DFT results

a-SiO₂ (4.1 OH/nm²), band of the bend of OH bonded to Si (mixed with the motion of the slab's own bonds; the higher in wavenumber of 2 such; one mode per cell) at the reacting site before the step O-H* + Si2Cl6 → O-Si(SiCl3)Cl2* + HCl (SiCl3 = trichlorosilyl), supercell cross-section 1.5 nm² by PBEsol (remark: not checked against measurements; one small patch, and a learned potential made the glass; less sure, as it couples to atoms that were held; rough, from few k-points) => sum of the two in-plane components of the infrared intensity per cell 280 km/mol